Computed values

r2SCAN run on amorphous ternary oxide containing gallium and zinc in a mole ratio of 1 to 5, O atom (neighbours Ga at 1.85 Å (which has 4 O), Ga at 1.89 Å (4 O), Ga at 1.97 Å (3 O); 3.5 Å from the defect) at an O vacancy holding one H (charge 0; as H on metal; the missing O was bonded to 1 Ga and 3 Zn; nearest metals Ga at 1.6 Å, Zn at 2.0 Å, Zn at 2.1 Å, Zn at 2.8 Å and Ga at 3.2 Å) (remark: a learned potential made the glass; this form is never the stable one in HSE06) finished: N_s↑ − N_s↓ in the atom's PAW sphere = 0.006 electrons, p component of the local spin magnetization in the PAW sphere = 0.034 electrons
LAK on r2SCAN geometries run on low-density a-InGaZnO4 model with ρ = 5.53 g·cm⁻³, Ga atom (neighbours O at 1.83, 1.87 and 1.88 Å; H at 1.66 Å; nearest metal Ga at 2.95 Å; 1.66 Å from the defect) at an O vacancy holding one H (charge 0; as H on metal; the missing O was bonded to 1 In, 1 Ga and 2 Zn; nearest metals Ga at 1.9 Å, Zn at 2.0 Å, In at 2.2 Å, Zn at 2.7 Å and Ga at 3.5 Å) (remark: a learned potential made the glass; it may ionize in a larger cell; this form is never the stable one in HSE06) finished: N_s↑ − N_s↓ in the atom's PAW sphere = 0.006 electrons, p component of the local spin magnetization in the PAW sphere = 0.008 electrons, on-site d spin population (PAW sphere) = 0.002 electrons
LAK on r2SCAN geometries run on amorphous In-Ga-Zn-O (In:Ga:Zn = 3:1:1), In atom (neighbours O at 2.08, 2.12, 2.22 and 2.33 Å; nearest metal Zn at 3.25 Å; 2.24 Å from the defect) with the most spin in its sphere at an O vacancy (charge +1; the missing O was bonded to 4 In; nearest metals In at 2.2 Å, In at 2.2 Å, In at 2.3 Å, In at 2.3 Å and Ga at 3.8 Å) (remark: a learned potential made the glass; it may ionize in a larger cell; this form is never the stable one in HSE06) finished: N_s↑ − N_s↓ in the atom's PAW sphere = 0.137 electrons, p component of the local spin magnetization in the PAW sphere = 0.100 electrons, on-site d spin population (PAW sphere) = -0.002 electrons
LAK on r2SCAN geometries run on amorphous Ga-Zn oxide (Ga:Zn = 5:1), Ga atom (neighbours O at 1.84, 1.88 and 1.89 Å; nearest metal Ga at 3.17 Å; 1.64 Å from the defect) with the most spin in its sphere at an O vacancy (charge +1; the missing O was bonded to 3 Ga; nearest metals Ga at 1.6 Å, Ga at 2.3 Å, Ga at 2.5 Å, Ga at 2.9 Å and Ga at 3.3 Å) (remark: a learned potential made the glass; it may ionize in a larger cell; this form is never the stable one in HSE06) finished: N_s↑ − N_s↓ in the atom's PAW sphere = 0.155 electrons, p component of the local spin magnetization in the PAW sphere = 0.118 electrons, on-site d spin population (PAW sphere) = 0.000 electrons
LAK on r2SCAN geometries run on amorphous In-Ga-Zn oxide (In:Ga:Zn = 1:3:6), Zn atom (neighbours O at 1.94, 1.96 and 2.10 Å; nearest metal In at 2.94 Å; 4.8 Å from the defect) with the most spin in its sphere at an O vacancy holding one H (charge 0; as H on metal; the missing O was bonded to 1 In and 2 Zn; nearest metals Zn at 1.8 Å, In at 2.2 Å, Zn at 2.5 Å, Zn at 2.8 Å and Zn at 3.0 Å) (remark: a learned potential made the glass; it may ionize in a larger cell; this form is never the stable one in HSE06) finished: N_s↑ − N_s↓ in the atom's PAW sphere = 0.076 electrons, p component of the local spin magnetization in the PAW sphere = 0.056 electrons, on-site d spin population (PAW sphere) = -0.005 electrons
HSE06 on r2SCAN geometries run on amorphous ternary oxide containing gallium and zinc in a mole ratio of 1 to 1, Ga atom (neighbours O at 1.84, 1.87 and 1.98 Å; nearest metal Ga at 2.86 Å; 1.95 Å from the defect) with the most spin in its sphere at an O vacancy holding one H (charge 0; as H on metal; the missing O was bonded to 2 Ga and 1 Zn; nearest metals Ga at 1.6 Å, Ga at 2.0 Å, Zn at 2.2 Å, Ga at 3.3 Å and Ga at 3.5 Å) (remark: a learned potential made the glass; it may ionize in a larger cell; this form is never the stable one in HSE06) finished: N_s↑ − N_s↓ in the atom's PAW sphere = 0.194 electrons, p component of the local spin magnetization in the PAW sphere = 0.120 electrons, on-site d spin population (PAW sphere) = 0.004 electrons
LAK on r2SCAN geometries run on amorphous In-Ga-Zn oxide (In:Ga:Zn = 1:4:1), O atom (neighbours Ga at 1.84 Å (which has 3 O), Ga at 1.84 Å (4 O), Ga at 2.06 Å (5 O); 2.89 Å from the defect) at an O vacancy (charge +1; the missing O was bonded to 1 In and 2 Ga; nearest metals Ga at 1.5 Å, Ga at 1.8 Å, In at 2.2 Å, Ga at 3.4 Å and In at 3.4 Å) (remark: a learned potential made the glass; this form is never the stable one in HSE06) finished: N_s↑ − N_s↓ in the atom's PAW sphere = 0.006 electrons, p component of the local spin magnetization in the PAW sphere = 0.048 electrons
LAK on r2SCAN geometries run on amorphous In-Ga oxide (In:Ga = 1:5), Ga atom (neighbours O at 1.86, 1.92 and 1.94 Å; nearest metal Ga at 3.09 Å; 1.55 Å from the defect) with the most spin in its sphere at an O vacancy (charge +1; the missing O was bonded to 1 In and 2 Ga; nearest metals Ga at 1.5 Å, Ga at 2.5 Å, In at 2.6 Å, In at 3.4 Å and Ga at 3.6 Å) (remark: a learned potential made the glass; this form is never the stable one in HSE06) finished: N_s↑ − N_s↓ in the atom's PAW sphere = 0.169 electrons, p component of the local spin magnetization in the PAW sphere = 0.108 electrons, on-site d spin population (PAW sphere) = 0.003 electrons
HSE06 on r2SCAN geometries run on amorphous ternary oxide containing indium and gallium in a mole ratio of 1 to 2, Ga atom (neighbours O at 1.82, 1.87, 1.90 and 1.90 Å; nearest metal Ga at 2.99 Å; 5.39 Å from the defect) at an O vacancy holding one H (charge 0; as H on metal; the missing O was bonded to 1 In and 3 Ga; nearest metals Ga at 2.1 Å, In at 2.1 Å, Ga at 2.3 Å, Ga at 2.4 Å and Ga at 3.3 Å) (remark: a learned potential made the glass; this form is never the stable one in HSE06) finished: N_s↑ − N_s↓ in the atom's PAW sphere = 0.004 electrons, p component of the local spin magnetization in the PAW sphere = 0.005 electrons, on-site d spin population (PAW sphere) = 0.001 electrons
r2SCAN run on amorphous In-Zn oxide (In:Zn = 1:1), In atom (neighbours O at 2.13, 2.14, 2.15, 2.21, 2.23 and 2.40 Å; nearest metal Zn at 3.01 Å; 3.5 Å from the defect) at an O vacancy (charge +1; the missing O was bonded to 3 In; nearest metals In at 1.9 Å, In at 2.1 Å, In at 2.7 Å, Zn at 3.0 Å and Zn at 3.3 Å) (remark: a learned potential made the glass; this form is never the stable one in HSE06) finished: N_s↑ − N_s↓ in the atom's PAW sphere = -0.001 electrons, p component of the local spin magnetization in the PAW sphere = -0.001 electrons, on-site d spin population (PAW sphere) = 0.000 electrons
r2SCAN run on amorphous In-Ga-Zn-O (In:Ga:Zn = 1:1:2), Zn atom (neighbours O at 1.86, 1.88 and 2.00 Å; nearest metal Zn at 3.00 Å; 1.99 Å from the defect) at an O vacancy (charge +1; the missing O was bonded to 2 In and 2 Zn; nearest metals Zn at 2.0 Å, In at 2.1 Å, In at 2.3 Å, Zn at 2.5 Å and In at 3.2 Å) (remark: a learned potential made the glass; this form is never the stable one in HSE06) finished: N_s↑ − N_s↓ in the atom's PAW sphere = 0.009 electrons, p component of the local spin magnetization in the PAW sphere = 0.017 electrons, on-site d spin population (PAW sphere) = 0.013 electrons
LAK on r2SCAN geometries run on amorphous In-Ga-Zn oxide (In:Ga:Zn = 5:1:3), O atom (neighbours In at 2.11 Å (which has 5 O), In at 2.14 Å (6 O), In at 2.15 Å (4 O), In at 2.17 Å (5 O); 2.64 Å from the defect) at an O vacancy (charge +1; the missing O was bonded to 4 In; nearest metals In at 2.0 Å, In at 2.4 Å, In at 2.6 Å, In at 2.6 Å and Zn at 3.3 Å) (remark: a learned potential made the glass; it may ionize in a larger cell) finished: N_s↑ − N_s↓ in the atom's PAW sphere = 0.009 electrons, p component of the local spin magnetization in the PAW sphere = 0.052 electrons
LAK on r2SCAN geometries run on amorphous Ga2O3, Ga atom (neighbours O at 1.85, 1.89, 1.93 and 1.97 Å; nearest metal Ga at 2.87 Å; 2.0 Å from the defect) at an O vacancy (charge +1; the missing O was bonded to 3 Ga; nearest metals Ga at 1.7 Å, Ga at 2.0 Å, Ga at 2.3 Å, Ga at 3.1 Å and Ga at 3.6 Å) (remark: a learned potential made the glass; this form is never the stable one in HSE06) finished: N_s↑ − N_s↓ in the atom's PAW sphere = 0.011 electrons, p component of the local spin magnetization in the PAW sphere = 0.013 electrons, on-site d spin population (PAW sphere) = 0.010 electrons